DFT results

We ran HSE06-D3(BJ)//r²SCAN+rVV10 on the reaction CH3* + H* → CH4(g) (recombinative desorption) at two bonded surface atoms (Si-CH3 and C-H) on 4H-SiC(11-20) that is otherwise covered with H (1.07 nm² cell) (remark: not checked against measurements) and found that its ΔE to the non-interacting products (reaction energy) is 2.85 eV, its energy of reaction to the adsorbed products (desorption not included) is 2.62 eV and its E_des of the gaseous product is 0.23 eV.
We ran RPBE//rev-vdW-DF2 on the reaction MoH2Cp2* + H* → MoH2(Cp)* + CpH* on Mo(110) (remark: this method puts whole depositions too far uphill) and found that its reaction energy E_rxn, non-interacting separate adsorbates is -1.52 eV.
When the reaction MoF6 → MoF5* + F* (with one of the surface's O pulled off it and onto the Mo in the product's settled form) on amorphous HfO2 with 6.7 OH/nm² (1.19 nm² cell) is calculated with r²SCAN+rVV10 (remark: not checked against measurements; one patch of a glass that a learned potential made; other bonds change too), the reaction energy from the separated reactants to the adsorbed products, with the surface annealed is -3.12 eV.
We ran ωB97M-V//r²SCAN+rVV10 on the reaction Ru(tmm)(CO)3 → Ru(tmm)(CO)2* + CO (Ru(tmm)(CO)3 = tricarbonyl(trimethylenemethane)ruthenium) at a full inhibitor layer of pivalic acid (bound by tBuCOOH + NH2* → C5H9O2* + NH3; 3.4 per nm²), less one molecule per cell, on a-Si3N4 surface bearing 4.3 NH2 groups and 4.3 NH groups per nm² (1.16 nm² cell) (remark: not checked against measurements; its edge-sharing tetrahedra may be unusually reactive; one patch of a glass that a learned potential made; the slab has a lower form) and found that its reaction energy from the separated reactants to the adsorbed products is 0.69 eV and its ΔE_rxn (separated reactants → separated products) is 0.70 eV.